Mg3VS4 (space group R-3m)
functional: HSE06
computed smallest direct band-gap energy E_g,dir: 2.72 eV

orthorhombic Ag2LiSbS4 (110) (space group Pmn21)
functional: r²SCAN+rVV10
ionization energy: 5.81 eV